formula & symmetry & system & method & remark & highest Γ-point phonon frequency [cm⁻¹] \\
\hline
Cd4S2SeTe & P3m1 & -3% uniaxial strain along [0001] & DFT-PBEsol & without LO-TO splitting & 289 \\
trigonal Ba$_{3}$SSe$_{2}$ & P-3m1, #164 & - & MACE-MPA-0 (machine-learned potential) & without LO-TO splitting & 210 \\
CsNa2NbO4 & I-42m & - & DFT-PBEsol & without LO-TO splitting & 799 \\
Y2ScAlN4 & C2/m & - & PET-OMat-S+D3(BJ) (machine-learned potential) & without LO-TO splitting & 622 \\
triclinic C$_{16}$H$_{12}$N$_{2}$O$_{8}$PtS$_{4}$ & P-1, #2 & at 4 GPa & HSE06+D3(BJ) & doubtful: the cell isn't fully relaxed; without LO-TO splitting & 3296 \\
rhombohedral Ti$_{2}$BiAs & R-3m, #166 & - & DFT-HSE06 & without LO-TO splitting & 299 \\
tetragonal MgCdSn$_{2}$Sb$_{4}$ & I-4, #82 & - & PET-OMAD-S (machine-learned potential) & without LO-TO splitting & 257 \\
orthorhombic YInGaN$_{3}$ & Imm2, #44 & - & PET-OMat-S (machine-learned potential) & without LO-TO splitting & 546 \\
orthorhombic Cu$_{4}$P$_{2}$O$_{9}$ & Pnma, #62 & on the lattice of Ni4P2O9 & MACE-MPA-0 (machine-learned potential) & without LO-TO splitting & 1027 \\
W2CrMn & Fm-3m & - & MACE-MPA-0 (machine-learned potential) & without LO-TO splitting & 275 \\
tetragonal NbAg$_{5}$ & P4/mmm, #123 & - & MACE-MPA-0 (machine-learned potential) & without LO-TO splitting & 157 \\
tetragonal U$_{2}$CoC$_{2}$ & I4/mmm, #139 & - & DFT-HSE06 & without LO-TO splitting & 712 \\
cubic LiHfCoGe & F-43m, #216 & - & DFT-HSE06 & without LO-TO splitting & 469 \\
hexagonal CaGaAsO & P6$_{3}$mc, #186 & - & HISS & without LO-TO splitting & 673 \\
trigonal Sc$_{2}$N$_{3}$ & P-3m1, #164 & - & DFT (LDA) & doubtful: it relaxed to a cell whose proportions differ from the given one's by over 8%; without LO-TO splitting & 499 \\
trigonal PdAu$_{5}$Ga$_{2}$Bi$_{2}$ & P3m1, #156 & - & PET-OMat-S (machine-learned potential) & doubtful: it relaxed to a cell whose proportions differ from the given one's by over 8%; without LO-TO splitting & 171 \\